Crystal; System; Functional; Remark; Result
surface reaction SiH4(ads) + Cl(ads) → SiH3(ads) + HCl(ads) on Si-terminated PtSi(011) (lattice parameters b < a < c); -; harmonic transition-state theory on r2SCAN+rVV10//rev-vdW-DF2; "the same calculation in rev-vdW-DF2 missed its lab check on barriers; a lower path, on which other bonds change too, may exist"; "log10 of the forward rate constant in s⁻¹ (200 °C, per site at unit coverages) -2.1; log10 of the forward rate constant in s⁻¹ (300 °C, per site at unit coverages) 0.3; log10 of the forward rate constant in s⁻¹ (400 °C, per site at unit coverages) 2.0; log10 of the backward rate constant in s⁻¹ (300 °C, per site at unit coverages) 6.0"
the reaction CH3CH2CH3* → CH3CH2CH2* + H* on Rh(111); -; harmonic transition-state theory on optB88-vdW//rev-vdW-DF2; the same calculation in rev-vdW-DF2 missed its lab check on barriers; "log10 of the forward rate constant in s⁻¹ (200 °C) 6.0; log10 of the forward rate constant in s⁻¹ (300 °C) 7.1; log10 of the forward rate constant in s⁻¹ (400 °C) 7.9; log10 of the backward rate constant in s⁻¹ (300 °C, per site at unit coverages) 9.0; log10 of the reaction probability per collision from the gas (300 °C) -3.8"
elementary step CH3C(CH)NCCHN* → CH3C(C)NCCHN* + H* at the Al/Co-terminated (110) surface of CoAl; -; harmonic transition-state theory on r2SCAN+rVV10//rev-vdW-DF2; "the same calculation in rev-vdW-DF2 missed its lab check on barriers; the energy of spin polarization is rev-vdW-DF2's; the slab's lower magnetic state isn't used"; "log10 of the forward rate constant in s⁻¹ (200 °C) 10.4; log10 of the forward rate constant in s⁻¹ (300 °C) 11.1; log10 of the forward rate constant in s⁻¹ (400 °C) 11.6"
the reaction CH3CO* → CH2CO* + H* on Ir(111) precovered with 7.8 CO per nm²; 1.03 nm² cell; harmonic transition-state theory on optB88-vdW//rev-vdW-DF2; "the same calculation in rev-vdW-DF2 missed its lab check on clean surfaces' barriers; the layer rearranges into a higher form than its reference, and a lower one may exist"; "log10 of the forward rate constant in s⁻¹ (200 °C) -1.6; log10 of the forward rate constant in s⁻¹ (300 °C) 0.9; log10 of the forward rate constant in s⁻¹ (400 °C) 2.6; log10 of the backward rate constant in s⁻¹ (300 °C, per site at unit coverages) 6.0"